First-principles data

Q: What does r2SCAN+rVV10 with HSE06 band edges give for Sb on Ge's site in TlLaGeSe4 (Pbca) (in the growth that favours it most) (remark: further charges may be stable)?
A: The formation energy at the VBM for charge state +1 is 0.05 eV, the formation energy at the VBM for charge state 0 is 1.20 eV and the formation energy at the VBM for charge state -1 is 2.22 eV.

Task: estimate the HSE06 result for a (111̄) slab of lanarkite-type dilead molybdate (terminated by Pb over O, from the bulk band edges).
Answer: CBM depth below vacuum 1.74 eV

Task: estimate the r2SCAN result for a random alloy of YNb0.9Ta0.1O4 (C2/c).
Answer: mean first-shell distance R for Nb–O pairs 1.89 Å and mean first-shell distance R for Ta–O pairs 1.89 Å

Q: What does HSE06 give for N_{Se} in Zn₂HgMgSe₄ (I4̄2m) (remark: further charges may be stable)?
A: The (+/-) CTL above the VBM is 0.10 eV and the (+/-) CTL below the CBM is 1.88 eV.

Q: What does r2SCAN give for the (112) surface of GdAg2Si2 (I4/mmm) (ending in Si over GdAg2)?
A: The perpendicular relaxation of the outermost silicon atoms away from the slab's central plane is 0.03 Å.

Task: estimate the r2SCAN result for a (101̄0) slab of Fe₅Ge (P3̄m1) (terminated by 2 Fe over FeGe).
Answer: E_vac − EF 4.08 eV

Task: estimate the r2SCAN+rVV10 result for a (110) slab of PdTl₂Se₂ (Pbam) (terminated by Tl over Se).
Answer: E_vac − EF 3.70 eV

Task: estimate the r2SCAN with HSE06 band edges result for Vac_{B} in MoYB₄ (Pbam) (Wyckoff site 4h, x = 0.21, y = 0.81, z = 0.5).
Answer: unpaired-electron count n_unp at a net charge of +1 0.00 and unpaired-electron count n_unp at a net charge of 0 1

Task: estimate the DD-RSH-CAM result for Oᵢ in V₂O₅ (vanadium(V) oxide) (C2/m).
Answer: (4+/2+) CTL above the VBM 1.27 eV, (4+/2+) CTL below the CBM 3.04 eV, (2+/0) CTL above the VBM 2.82 eV, (2+/0) CTL below the CBM 1.49 eV, (0/2-) CTL above the VBM 3.78 eV and (0/2-) CTL below the CBM 0.53 eV

Q: What does HSE06 give for a random solid solution of Ni(Ta₀.₇₅Sb₀.₂₅)₂O₆ (P4₂/mnm)?
A: The calculated band gap is 4.56 eV.

Task: estimate the HSE06 result for the (0001) surface of Bi4As2S3 (P-3m1) (ending in S over Bi, from the bulk band edges).
Answer: CBM depth below vacuum 5.23 eV

Q: What does HSE06 give for Mg_{Ga} in SrGa₂O₄ (strontium gallate) (P2₁) (on the 2a site, fractional coordinates 0.29, 0.33, 0.81)?
A: The (0/-) CTL above the VBM is 1.28 eV and the (0/-) CTL below the CBM is 3.53 eV.

Q: What does r2SCAN give for a neutral Nb vacancy in CuNbO3 (C2/m) (site 4h at 0 0.2 0.5, Nb-rich)?
A: The net moment change is 5 μ_B.

Task: estimate the r2SCAN result for a (101̄) slab of CaAsO₃ (P1̄) (terminated by As over O).
Answer: surface energy γ 0.43 J m⁻²

Task: estimate the r2SCAN result for an excess electron self-trapped as a small polaron in AgBSe₂ (I4̄2d) (remark: no self-trapped carrier was found).
Answer: E_trap 0.00 eV

Q: What does r2SCAN give for a random solid solution of Ca(Cu₀.₂₅Au₀.₇₅)₂Si₂ (I4/mmm)?
A: The V/N is 18.2 Å^3/atom.

Task: estimate the r2SCAN with HSE06 band edges result for Sn vacancy in PtSnTe (Pca21).
Answer: (0/-) CTL above the VBM 0.10 eV and (0/-) CTL below the CBM 0.07 eV

Q: What does r2SCAN give for a dilute Mn dopant in SnCu₃ (P6₃/mmc) (remark: it replaces Cu)?
A: The solution energy at the solubility limit is 0.28 eV, the volume change is 3.6 Å³ per solute atom and the solute magnetic moment is 3.8 μ_B.

Task: estimate the r2SCAN with HSE06 band edges result for N on Si's site in BaSi7N10 (Pc) (site 2a at 0.42 0.03 0.34) (remark: further charges may be stable).
Answer: free-to-bound emission linewidth at room temperature (hole capture in charge state -2) 0.85 eV

Task: estimate the HSE06 result for an As_{Si}-P_{Ge} pair in zinc-blende Si₀.₅Ge₀.₅ (F4̄3m) (chemically ordered alloy) (remark: As_Si–P_Ge can rearrange into a lower defect).
Answer: (+/0) CTL above the VBM 0.56 eV and (+/0) CTL below the CBM 0.53 eV

Q: What does r2SCAN give for a (100) slab of OsSmBa₂O₆ (Fm3̄m) (terminated by SmOsO₄ over O, from the bulk band edges) (remark: 4f levels left out)?
A: The CBM depth below vacuum is 2.91 eV.

Task: estimate the HSE06 result for Vac_{Hf} in monoclinic hafnia (P2₁/c) (remark: the host may rearrange around v_Hf(-1)).
Answer: total magnetic moment in charge state -1 1 μ_B

Task: estimate the DD-RSH-CAM result for Hg_{Cd} in ordered Hg₀.₂₅Cd₀.₇₅Se (P4̄3m) (remark: further charges may be stable).
Answer: (2+/0) CTL above the VBM 0.00 eV and (2+/0) CTL below the CBM 1.44 eV

Q: What does HSE06 give for a (103) slab of bavsiite (VBaSi₂O₇) (terminated by O over O, O and BaSiO, from the bulk band edges)?
A: The ionization potential (IP) is 7.45 eV.